Simulation summary

With r²SCAN, from the Fermi surface, we obtain for Ti3N (R-3c) a mean plasma frequency of 2.75 eV.
Calculations on rhombohedral Ba3P (R-3m, No. 166) with r²SCAN+rVV10, from the Fermi surface yield a mean plasma frequency of 0.49 eV.
With r²SCAN+rVV10, from the Fermi surface, we obtain for rhombohedral CdBi4 (R-3m, No. 166) a mean plasma frequency of 5.50 eV.
Calculations on ZrPdSb (Pnma) with r²SCAN, from the Fermi surface yield a mean plasma frequency of 2.49 eV.
Calculations on rock-salt PaAs with r²SCAN, from the Fermi surface yield a mean plasma frequency of 2.44 eV.
Calculations on tetragonal Ti9Ge7 (I-42m, No. 121) with r²SCAN, from the Fermi surface yield a mean plasma frequency of 2.00 eV.
With r²SCAN, from the Fermi surface, we obtain for trigonal Cu3Zn2Ga (P3m1, No. 156) a mean plasma frequency of 4.03 eV.
With r²SCAN+rVV10, from the Fermi surface, we obtain for BaCu2Bi2 (I4/mmm) a mean plasma frequency of 3.36 eV.
With r²SCAN, from the Fermi surface, we obtain for orthorhombic BaZnSi5 (Pnma, No. 62) a mean plasma frequency of 1.44 eV.
Calculations on orthorhombic Ho2Ir (Pnma, No. 62) with r²SCAN, from the Fermi surface yield a mean plasma frequency of 2.81 eV.
Calculations on trigonal Ag3Au2In (P-3m1, No. 164) with r²SCAN, from the Fermi surface yield a mean plasma frequency of 8.36 eV.
With r²SCAN+rVV10, from the Fermi surface, we obtain for Zr2Te3 (R-3) a mean plasma frequency of 2.50 eV.
With r²SCAN+rVV10, from the Fermi surface, we obtain for ScSe2S (Cmcm) a mean plasma frequency of 7.33 eV.
With r²SCAN, from the Fermi surface, we obtain for trigonal K2NiZn6 (P321, No. 150) a mean plasma frequency of 3.98 eV.
With r²SCAN+rVV10, from the Fermi surface, we obtain for monoclinic NbNi4P16 (C2/c, No. 15) a mean plasma frequency of 1.66 eV.
With r²SCAN+rVV10, from the Fermi surface, we obtain for cubic CaInSe2 (Fd-3m, No. 227) a mean plasma frequency of 2.01 eV.